We ran DFT-r2SCAN on monoclinic ScHf3Mn8 [Cm] and found that its elastic tensor component C11 is 167 GPa, its elastic tensor component C12 is 25.7 GPa, its elastic tensor component C13 is 21.6 GPa, its elastic tensor component C22 is 225 GPa, its elastic tensor component C23 is 19.6 GPa and its elastic tensor component C33 is 188 GPa.

We ran DFT-r2SCAN on MnRhSn [P63/mmc] and found that its principal component of the electric field gradient at the manganese site is -0.95 ×10²¹ V/m², its electric field gradient asymmetry η at the manganese nucleus is 0.00, its Mn NQCC (absolute value) is 7.54 MHz, its highest Mn NQR frequency is 2.26 MHz, its principal component of the electric field gradient at the rhodium site is 5.95 ×10²¹ V/m² and its electric field gradient asymmetry η at the rhodium nucleus is 0.00.

We ran DFT-r2SCAN on orthorhombic CaPdAs2 [Cmcm] and found that its modulus of rigidity (G) is 20.1 GPa, its elastic modulus is 55.7 GPa, its Poisson ratio is 0.38, its ρ_calc is 5.90 g/cm^3, its bulk modulus (K) is 75.9 GPa and its elastic anisotropy index Aᵁ is 1.2.

When SrCu4BiP2 [P4/mmm] is calculated with DFT-r2SCAN, the formation energy from the elements is -0.34 eV per atom.

When CaPu2F7 [R-3m] is calculated with r2SCAN+U, the calculated SOC-corrected band gap is 0.00 eV.

When monoclinic Mg2Sn9O13 [C2/m] is calculated with DFT-r2SCAN, the 5s orbital population per Sn atom (occupied states) is 1.2, the band center ε_5s − E_F of occupied Sn states is -6.47 eV, the 5p orbital population per Sn atom (occupied states) is 1.3, the band center ε_5p − E_F of occupied Sn states is -4.57 eV, the 2p orbital population per O atom (occupied states) is 5.1 and the band center ε_2p − E_F of occupied O states is -4.62 eV.

We ran DFT-r2SCAN on monoclinic Zn7Al5 [C2/m] and found that its cell volume per atom is 16.0 Å³ per atom.

We ran DFT-r2SCAN on ZrCoNiIn [F-43m] and found that its net spin moment is 0.50 μ_B/atom.

When tetragonal YHfCo2 [P4/mmm] is calculated with DFT-r2SCAN, the 4d orbital population per Y atom (occupied states) is 2.3, the band center ε_4d − E_F of occupied Y states is -1.94 eV, the 5d orbital population per Hf atom (occupied states) is 3.1, the band center ε_5d − E_F of occupied Hf states is -2.35 eV, the 3d orbital population per Co atom (occupied states) is 7.8 and the band center ε_3d − E_F of occupied Co states is -1.98 eV.

We ran DFT-r2SCAN on MgRhAl3 [Pnma] and found that its cell volume per atom is 17.0 Å³ per atom.

When tetragonal Mg4PdCu3 [P4/mmm] is calculated with DFT-r2SCAN, the reflectance at 450 nm is 72 %, the reflectance at 550 nm is 73 %, the reflectance at 633 nm is 73 % and the reflectance at 650 nm is 75 %.

We ran r2SCAN+rVV10 shifted to the HSE06 gap on Rb2SrPaS4 [P2/m] and found that its static refractive index n(0) is 2.03, its high-frequency dielectric constant ε_∞ is 4.13, its real part of the complex refractive index at 589 nm is 2.17, its birefringence in the long-wavelength limit is 0.099, its 589 nm birefringence is 0.204 and its E_onset (direct absorption, α = 1/μm) is 2.13 eV.

When hexagonal ScAu2Zn3 [P6/mmm] is calculated with DFT-r2SCAN, the Re ε_r at 633 nm wavelength is -2.1 and the ε″(633 nm) is 11.

When monoclinic C3H3KO3 [P21/c] is calculated with DFT-HSE06, the calculated smallest direct gap is 4.30 eV and the calculated SOC-corrected band gap is 4.18 eV.

We ran r2SCAN+rVV10 on trigonal La2SiCl2 [P-3m1] and found that its 5d orbital population per La atom (occupied states) is 1.7, its mean energy of the filled lanthanum 5d states measured from the valence band edge is -2.35 eV, its 4f orbital population per La atom (occupied states) is 0.2, its mean energy of the filled lanthanum 4f states measured from the valence band edge is -1.50 eV, its 3p orbital population per Si atom (occupied states) is 3.2 and its mean energy of the filled silicon 3p states measured from the valence band edge is -0.59 eV.

We ran r2SCAN+U on trigonal NaScVCl6 [P-31c] and found that its average on-site plus induced spin moment μ_s per V is 3 μ_B.

We ran r2SCAN+U on triclinic La3Mo2O10 [P1] and found that its Bader partial charge averaged over La sites is 2.21 e, its Bader partial charge averaged over Mo sites is 2.71 e and its Bader partial charge averaged over O sites is -1.21 e.

We ran r2SCAN+U on cubic Ag3Mn4ZrO12 [Im-3] and found that its net spin moment is 0.55 μ_B/atom.

We ran DFT-r2SCAN on Y2Ni3Ga4Al [P-4m2] and found that its interband ε_2 at 0.5 eV is 69, its interband ε_2 at 0.75 eV is 45, its interband ε_2 at 1 eV is 28, its interband ε_2 at 1.25 eV is 21, its interband ε_2 at 1.5 eV is 17 and its interband ε_2 at 2 eV is 13.

When trigonal SrAg2TeSe [P3m1] is calculated with r2SCAN+rVV10, the elastic tensor component C11 is 77.5 GPa, the elastic tensor component C12 is 39.1 GPa, the elastic tensor component C13 is 36.4 GPa, the elastic tensor component C33 is 75.7 GPa, the elastic tensor component C44 is 5.0 GPa and the elastic tensor component C14 is 0.4 GPa.

We ran DFT-r2SCAN on orthorhombic CaAg10Ga2 [Fmmm] and found that its Ca 3d partial density of states at the Fermi level per eV per Ca atom is 0.32, its Ag 4d partial density of states at the Fermi level per eV per Ag atom is 0.042, its Ga 4s partial density of states at the Fermi level per eV per Ga atom is 0.067 and its Ga 4p partial density of states at the Fermi level per eV per Ga atom is 0.44.

We ran DFT-r2SCAN on monoclinic La5Cu2Ag5 [C2/m] and found that its volume-normalised absorption cross-section of a small spherical particle in water over 400–700 nm is 30 μm²/μm³ and its volume-normalised absorption cross-section of a small spherical particle in water over 700–1350 nm is 4.7 μm²/μm³.

When tetragonal FeNiCu2 [P4mm] is calculated with DFT-r2SCAN, the cell volume per atom is 11.3 Å³ per atom.

We ran DFT-r2SCAN on cubic Ru2ZnSb [Fm-3m] and found that its formation energy from the elements is -0.12 eV per atom.

We ran r2SCAN+rVV10 on RbPa2SbS8 [Cm] and found that its mean Rb Bader volume is 25.2 Å³, its mean Pa Bader volume is 18.3 Å³, its mean Sb Bader volume is 26.5 Å³ and its mean S Bader volume is 26.9 Å³.

We ran DFT-r2SCAN on Sc2Ni4AlSi3 [P-4m2] and found that its unscreened Drude plasma frequency ħω_p is 4.73 eV, its smallest principal value of unscreened ħω_p is 4.07 eV, its energy of the lowest-lying plasmon is 17.89 eV, its plasmonic figure of merit −ε′/ε″ at 633 nm is 0.04, its solar absorptance of an opaque sample is 41 % and its fraction of daylight transmitted by a 10-nm-thick film is 35 %.

When tetragonal Fr2FeF6 [I4/mmm] is calculated with DFT-HSE06, the calculated smallest direct gap is 2.14 eV and the calculated SOC-corrected band gap is 2.14 eV.

When CsLi2OsBr8 [P-1] is calculated with r2SCAN+rVV10, the Li NQCC (absolute value) is 0.079 MHz and the highest Li NQR frequency is 0.043 MHz.

We ran r2SCAN+rVV10 on monoclinic GeTaTe6 [C2/m] and found that its electronic density of states N(E_F) with SO coupling is 0.40 per eV per atom.

When tetragonal Ti4RhZn [P4/mmm] is calculated with DFT-r2SCAN, the Re ε_r at 633 nm wavelength is -0.45 and the ε″(633 nm) is 32.

When CuAu2F8 [P21/c] is calculated with DFT-r2SCAN, the elastic tensor component C46 is -0.4 GPa.

We ran DFT-r2SCAN on monoclinic PrAs2 [P21/c] and found that its Pugh's ratio B/G is 1.57, its v_l is 4.45 km s⁻¹, its v_t is 2.61 km s⁻¹, its average sound speed v_avg is 2.89 km s⁻¹, its Debye temperature is 296 K and its κ_ph,min is 0.64 W/mK.